Calculated properties

Task: estimate the r2SCAN+rVV10 result for Se0.68Ge0.2Sb0.12 glass (remark: a learned potential made the glass).
Answer: phonon heat capacity Cv(100 K) in the harmonic approximation 0.210 J/g·K, phonon heat capacity Cv(150 K) in the harmonic approximation 0.249 J/g·K, phonon heat capacity Cv(200 K) in the harmonic approximation 0.269 J/g·K, phonon heat capacity Cv(250 K) in the harmonic approximation 0.279 J/g·K, phonon heat capacity Cv(300 K) in the harmonic approximation 0.286 J/g·K and phonon heat capacity Cv(400 K) in the harmonic approximation 0.292 J/g·K

Q: What does r2SCAN+rVV10 give for Te0.45Ge0.3Sb0.13As0.12 glass (remark: a learned potential made the glass; this method failed its lab check; its conductivities tend to be low)?
A: The Allen–Feldman thermal conductivity κAF at 300 K is 0.153 W m-1 K-1 and the 300 K thermal diffusivity is 0.119 mm²/s.

Task: estimate the r2SCAN+rVV10 result for Al0.53Si0.47O1.73 glass (remark: a learned potential made the glass; this method failed its lab check; its conductivities tend to be low).
Answer: Allen–Feldman thermal conductivity κAF at T = 600 K 1.29 W m-1 K-1

Q: What does r2SCAN+rVV10 give for amorphous Sn36In28Zn18Zr18 oxide (remark: a learned potential made the glass)?
A: The mean Born charge of In is 3.35 e, the mean Born charge of O is -2.20 e, the mean Born charge of Sn is 4.07 e, the mean Born charge of Zn is 2.23 e and the mean Born charge of Zr is 5.01 e.